Simulation summary

Within HSE06+SOC, n-type carriers in monoclinic Mg(HSeO3)2 in P21/c is found to have a Seebeck coefficient S at T = 600 K and doping concentration 1e+18 cm⁻³ of -675 uV/K, a Seebeck coefficient S at T = 600 K and doping concentration 1e+19 cm⁻³ of -477 uV/K, a Seebeck coefficient S at T = 600 K and doping concentration 1e+20 cm⁻³ of -283 uV/K and a Seebeck coefficient S at T = 600 K and doping concentration 1e+21 cm⁻³ of -116 uV/K. Holes in In3AsP2 in Cc was studied in HSE06+SOC, where its Seebeck coefficient S at T = 600 K and doping concentration 1e+18 cm⁻³ equals 586 uV/K, its Seebeck coefficient S at T = 600 K and doping concentration 1e+19 cm⁻³ equals 389 uV/K, its Seebeck coefficient S at T = 600 K and doping concentration 1e+20 cm⁻³ equals 209 uV/K and its Seebeck coefficient S at T = 600 K and doping concentration 1e+21 cm⁻³ equals 82 uV/K. Holes in wurtzite BAs in P63mc was studied in HSE06+SOC, where its Seebeck coefficient S at T = 600 K and doping concentration 1e+18 cm⁻³ equals 477 uV/K, its Seebeck coefficient S at T = 600 K and doping concentration 1e+19 cm⁻³ equals 287 uV/K and its Seebeck coefficient S at T = 600 K and doping concentration 1e+20 cm⁻³ equals 135 uV/K. P-type transport in orthorhombic SrCaZnAsP in Cmc21 was studied in HSE06+SOC, where its Seebeck coefficient S at T = 600 K and doping concentration 1e+18 cm⁻³ equals 546 uV/K, its Seebeck coefficient S at T = 600 K and doping concentration 1e+19 cm⁻³ equals 351 uV/K, its Seebeck coefficient S at T = 600 K and doping concentration 1e+20 cm⁻³ equals 176 uV/K and its Seebeck coefficient S at T = 600 K and doping concentration 1e+21 cm⁻³ equals 70 uV/K. N-type carriers in monoclinic AgCuGeSe3 in Cc was studied in r2SCAN+SOC (remark: The undoped crystal's own electrons and holes change the coefficient by 10 μV/K or more up to 10¹⁸ per cm³ at 300 K, up to 10¹⁹ at 600 K and up to 10²⁰ at 900 K, and the second set's often at heavier doping and lower temperature too. Those values hang on the gap, and on giving electrons and holes the same relaxation time. r2SCAN usually makes a gap too narrow. HSE06 gives these bands a gap of 0.41 eV), where its Seebeck coefficient S at T = 600 K and doping concentration 1e+18 cm⁻³ equals -55 uV/K, its Seebeck coefficient S at T = 600 K and doping concentration 1e+19 cm⁻³ equals -94 uV/K and its Seebeck coefficient S at T = 600 K and doping concentration 1e+20 cm⁻³ equals -115 uV/K. N-type carriers in cubic Nb3Sb2Te5 in I-43m was studied in HSE06+SOC, where its Seebeck coefficient S at T = 600 K and doping concentration 1e+18 cm⁻³ equals -638 uV/K, its Seebeck coefficient S at T = 600 K and doping concentration 1e+19 cm⁻³ equals -441 uV/K, its Seebeck coefficient S at T = 600 K and doping concentration 1e+20 cm⁻³ equals -256 uV/K and its Seebeck coefficient S at T = 600 K and doping concentration 1e+21 cm⁻³ equals -92 uV/K. Holes in Ba2YGaTe5 in Cmc21 was studied in r2SCAN+SOC (remark: The undoped crystal's own electrons and holes change the coefficient by 10 μV/K or more up to 10¹⁸ per cm³ at 600 K and up to 10¹⁹ at 900 K, and the second set's often at heavier doping and lower temperature too. Those values, of which some even have their sign reversed, hang on the gap, and on giving electrons and holes the same relaxation time. r2SCAN usually makes a gap too narrow. HSE06 gives these bands a gap of 0.82 eV), where its Seebeck coefficient S at T = 600 K and doping concentration 1e+18 cm⁻³ equals 424 uV/K, its Seebeck coefficient S at T = 600 K and doping concentration 1e+19 cm⁻³ equals 347 uV/K, its Seebeck coefficient S at T = 600 K and doping concentration 1e+20 cm⁻³ equals 176 uV/K and its Seebeck coefficient S at T = 600 K and doping concentration 1e+21 cm⁻³ equals 48 uV/K. P-type transport in monoclinic Ga2AlAsTe3 in Cm was studied in r2SCAN+SOC (remark: The undoped crystal's own electrons and holes change the coefficient by 10 μV/K or more up to 10¹⁹ per cm³ at 600 K and up to 10¹⁹ at 900 K, and the second set's often at heavier doping and lower temperature too. Those values, of which some even have their sign reversed, hang on the gap, and on giving electrons and holes the same relaxation time. r2SCAN usually makes a gap too narrow. HSE06 gives these bands a gap of 0.75 eV), where its Seebeck coefficient S at T = 600 K and doping concentration 1e+18 cm⁻³ equals 109 uV/K, its Seebeck coefficient S at T = 600 K and doping concentration 1e+19 cm⁻³ equals 374 uV/K, its Seebeck coefficient S at T = 600 K and doping concentration 1e+20 cm⁻³ equals 203 uV/K and its Seebeck coefficient S at T = 600 K and doping concentration 1e+21 cm⁻³ equals 50 uV/K. P-type transport in monoclinic RhSnTe in P21/c was studied in HSE06+SOC, where its Seebeck coefficient S at T = 600 K and doping concentration 1e+18 cm⁻³ equals 447 uV/K, its Seebeck coefficient S at T = 600 K and doping concentration 1e+19 cm⁻³ equals 369 uV/K, its Seebeck coefficient S at T = 600 K and doping concentration 1e+20 cm⁻³ equals 210 uV/K and its Seebeck coefficient S at T = 600 K and doping concentration 1e+21 cm⁻³ equals 86 uV/K. P-type transport in B-V2O5 in C2/c was studied in HSE06+SOC, where its Seebeck coefficient S at T = 600 K and doping concentration 1e+18 cm⁻³ equals 730 uV/K, its Seebeck coefficient S at T = 600 K and doping concentration 1e+19 cm⁻³ equals 532 uV/K, its Seebeck coefficient S at T = 600 K and doping concentration 1e+20 cm⁻³ equals 336 uV/K and its Seebeck coefficient S at T = 600 K and doping concentration 1e+21 cm⁻³ equals 165 uV/K. Within HSE06+SOC, p-type transport in monoclinic Mg3TeSe2 in Cc is found to have a Seebeck coefficient S at T = 600 K and doping concentration 1e+18 cm⁻³ of 685 uV/K, a Seebeck coefficient S at T = 600 K and doping concentration 1e+19 cm⁻³ of 487 uV/K, a Seebeck coefficient S at T = 600 K and doping concentration 1e+20 cm⁻³ of 293 uV/K and a Seebeck coefficient S at T = 600 K and doping concentration 1e+21 cm⁻³ of 116 uV/K. Within HSE06+SOC, p-type transport in orthorhombic ordered Sn0.25Ge0.75O2 in Immm is found to have a Seebeck coefficient S at T = 600 K and doping concentration 1e+18 cm⁻³ of 630 uV/K, a Seebeck coefficient S at T = 600 K and doping concentration 1e+19 cm⁻³ of 432 uV/K, a Seebeck coefficient S at T = 600 K and doping concentration 1e+20 cm⁻³ of 241 uV/K and a Seebeck coefficient S at T = 600 K and doping concentration 1e+21 cm⁻³ of 92 uV/K. N-type carriers in tetragonal ordered Mg0.2Cd0.8O in I4/m was studied in HSE06+SOC, where its Seebeck coefficient S at T = 600 K and doping concentration 1e+18 cm⁻³ equals -378 uV/K, its Seebeck coefficient S at T = 600 K and doping concentration 1e+19 cm⁻³ equals -190 uV/K and its Seebeck coefficient S at T = 600 K and doping concentration 1e+20 cm⁻³ equals -60 uV/K. Holes in BaCa2MgSi2O8 in P-3m1 was studied in HSE06+SOC, where its Seebeck coefficient S at T = 600 K and doping concentration 1e+18 cm⁻³ equals 771 uV/K, its Seebeck coefficient S at T = 600 K and doping concentration 1e+19 cm⁻³ equals 573 uV/K, its Seebeck coefficient S at T = 600 K and doping concentration 1e+20 cm⁻³ equals 377 uV/K and its Seebeck coefficient S at T = 600 K and doping concentration 1e+21 cm⁻³ equals 197 uV/K. N-type carriers in orthorhombic Mg3Ti2O7 in Cmc21 was studied in r2SCAN+SOC, where its Seebeck coefficient S at T = 600 K and doping concentration 1e+18 cm⁻³ equals -793 uV/K, its Seebeck coefficient S at T = 600 K and doping concentration 1e+19 cm⁻³ equals -594 uV/K, its Seebeck coefficient S at T = 600 K and doping concentration 1e+20 cm⁻³ equals -397 uV/K and its Seebeck coefficient S at T = 600 K and doping concentration 1e+21 cm⁻³ equals -209 uV/K. P-type transport in monoclinic Cu2HgGeTeSe3 in Cm was studied in r2SCAN+SOC (remark: The undoped crystal's own electrons and holes change the coefficient by 10 μV/K or more up to 10¹⁹ per cm³ at 300 K, up to 10²⁰ at 600 K and up to 10²⁰ at 900 K, and the second set's often at heavier doping and lower temperature too. Those values, of which some even have their sign reversed, hang on the overlap, and on giving electrons and holes the same relaxation time. r2SCAN can close a real gap. HSE06 gives these bands a gap of 0.38 eV), where its Seebeck coefficient S at T = 600 K and doping concentration 1e+18 cm⁻³ equals -50 uV/K, its Seebeck coefficient S at T = 600 K and doping concentration 1e+19 cm⁻³ equals -24 uV/K, its Seebeck coefficient S at T = 600 K and doping concentration 1e+20 cm⁻³ equals 143 uV/K and its Seebeck coefficient S at T = 600 K and doping concentration 1e+21 cm⁻³ equals 103 uV/K. Electrons in SbS2 in C2/m was studied in HSE06+SOC, where its Seebeck coefficient S at T = 600 K and doping concentration 1e+18 cm⁻³ equals -588 uV/K, its Seebeck coefficient S at T = 600 K and doping concentration 1e+19 cm⁻³ equals -392 uV/K, its Seebeck coefficient S at T = 600 K and doping concentration 1e+20 cm⁻³ equals -213 uV/K and its Seebeck coefficient S at T = 600 K and doping concentration 1e+21 cm⁻³ equals -85 uV/K. N-type carriers in tetragonal Li2SnF6 in P42/mnm was studied in HSE06+SOC, where its Seebeck coefficient S at T = 600 K and doping concentration 1e+18 cm⁻³ equals -551 uV/K, its Seebeck coefficient S at T = 600 K and doping concentration 1e+19 cm⁻³ equals -354 uV/K, its Seebeck coefficient S at T = 600 K and doping concentration 1e+20 cm⁻³ equals -169 uV/K and its Seebeck coefficient S at T = 600 K and doping concentration 1e+21 cm⁻³ equals -44 uV/K. Holes in LiSr2Si3 in Fddd was studied in r2SCAN+SOC (remark: The undoped crystal's own electrons and holes change the coefficient by 10 μV/K or more up to 10²⁰ per cm³ at 300 K, up to 10²⁰ at 600 K and up to 10²¹ at 900 K, and the second set's often at heavier doping and lower temperature too. Those values, of which some even have their sign reversed, hang on the gap, and on giving electrons and holes the same relaxation time. r2SCAN usually makes a gap too narrow. HSE06 gives these bands no gap), where its Seebeck coefficient S at T = 600 K and doping concentration 1e+18 cm⁻³ equals -20 uV/K, its Seebeck coefficient S at T = 600 K and doping concentration 1e+19 cm⁻³ equals -15 uV/K, its Seebeck coefficient S at T = 600 K and doping concentration 1e+20 cm⁻³ equals 36 uV/K and its Seebeck coefficient S at T = 600 K and doping concentration 1e+21 cm⁻³ equals 66 uV/K. Within r2SCAN+SOC, n-type carriers in tetragonal TlSn2Br5 in I4/mcm is found to have a Seebeck coefficient S at T = 600 K and doping concentration 1e+18 cm⁻³ of -568 uV/K, a Seebeck coefficient S at T = 600 K and doping concentration 1e+19 cm⁻³ of -370 uV/K, a Seebeck coefficient S at T = 600 K and doping concentration 1e+20 cm⁻³ of -180 uV/K and a Seebeck coefficient S at T = 600 K and doping concentration 1e+21 cm⁻³ of -72 uV/K. N-type carriers in trigonal BaGa2H2 in P-3m1 was studied in HSE06+SOC, where its Seebeck coefficient S at T = 600 K and doping concentration 1e+18 cm⁻³ equals -27 uV/K, its Seebeck coefficient S at T = 600 K and doping concentration 1e+19 cm⁻³ equals -30 uV/K, its Seebeck coefficient S at T = 600 K and doping concentration 1e+20 cm⁻³ equals -54 uV/K and its Seebeck coefficient S at T = 600 K and doping concentration 1e+21 cm⁻³ equals -43 uV/K. N-type carriers in orthorhombic TaNiB2 in Pnma was studied in r2SCAN+SOC (remark: The undoped crystal's own electrons and holes change the coefficient by 10 μV/K or more up to 10²¹ per cm³ at 300 K, up to 10²¹ at 600 K and up to 10²¹ at 900 K, and the second set's often at heavier doping and lower temperature too. Those values, of which some even have their sign reversed, hang on the overlap, and on giving electrons and holes the same relaxation time. r2SCAN can close a real gap. HSE06 gives these bands no gap), where its Seebeck coefficient S at T = 600 K and doping concentration 1e+18 cm⁻³ equals 2 uV/K, its Seebeck coefficient S at T = 600 K and doping concentration 1e+19 cm⁻³ equals 2 uV/K, its Seebeck coefficient S at T = 600 K and doping concentration 1e+20 cm⁻³ equals 1 uV/K and its Seebeck coefficient S at T = 600 K and doping concentration 1e+21 cm⁻³ equals -2 uV/K. P-type transport in triclinic SrGa2(P2O7)2 in P-1 was studied in r2SCAN+SOC, where its Seebeck coefficient S at T = 600 K and doping concentration 1e+18 cm⁻³ equals 777 uV/K, its Seebeck coefficient S at T = 600 K and doping concentration 1e+19 cm⁻³ equals 579 uV/K, its Seebeck coefficient S at T = 600 K and doping concentration 1e+20 cm⁻³ equals 381 uV/K and its Seebeck coefficient S at T = 600 K and doping concentration 1e+21 cm⁻³ equals 186 uV/K. N-type carriers in monoclinic ordered CuGa0.5Al0.5SeS in C2 was studied in r2SCAN+SOC, where its Seebeck coefficient S at T = 600 K and doping concentration 1e+18 cm⁻³ equals -370 uV/K, its Seebeck coefficient S at T = 600 K and doping concentration 1e+19 cm⁻³ equals -185 uV/K and its Seebeck coefficient S at T = 600 K and doping concentration 1e+20 cm⁻³ equals -71 uV/K.